Calculations on tetragonal Sn2HfO4 (space group P42/mbc) with r2SCAN yield a D_calc of 6.62 g/cc, an energy relative to the most stable decomposition products of 79 meV/atom and an atomization energy per atom of 5.82 eV per atom.
With r2SCAN, we obtain for orthorhombic SnSr4NaSe2S2 (space group Pmmn) a net spin moment of 0.0 Bohr magnetons per atom.
With r2SCAN, we obtain for monoclinic Al4CuTi7 (space group Pm) a max. atomic moment of 1.10 μ_B, a volume magnetization μ0M of 0.17 T, a magnitude of the spin polarisation of the Fermi-level density of states of 30 % and an energy change from FM to the most stable non-FM ordering of 9 meV per magnetic atom.
Calculations on orthorhombic Pd3NaGe2 (space group Imma) with r2SCAN yield a D_calc of 7.65 g/cc, an energy relative to the most stable decomposition products of -26 meV/atom, an atomization energy per atom of 4.03 eV per atom and a DOS at EF of 0.20 per eV per atom.
Calculations on monoclinic Bi2CrO12Se2 (space group C2/c) with r2SCAN+rVV10 yield a calculated band-gap energy of 2.7 eV.
Calculations on monoclinic SnGa2ZnCaBaO8 (space group Pc) with r2SCAN yield an E_form of -2.3 eV per atom.
Calculations on orthorhombic Mg2NBr (space group Pna21) with HSE06 yield a calculated band-gap energy of 3.2 eV.
With PBEsol, we obtain for trigonal Hf2YN3 (space group P-3m1) a γ (most stable face and termination) of 1.56 J m⁻² and a Φ (lowest-energy face, lowest-energy termination) of 2.04 eV.